Calculated properties

Within r2SCAN+rVV10, orthorhombic ThLa₃PSe₅ (space group Pmn2₁) is found to have a magnetization M of 0.00 μB per atom.
cubic SmNaO₂ (space group Fd3̄m) was studied in HSE06 hybrid DFT (remark: 4f moments left out), where its magnetization M equals 0.00 μB per atom.
orthorhombic MnPoO₃ (space group Pnma) was studied in r2SCAN meta-GGA, where its volume equals 12.9 A^3/atom.
trigonal Lu₂TeO₆ (space group P321) was studied in r2SCAN meta-GGA, where its high-frequency dielectric constant ε∞ (r2SCAN) equals 3.71.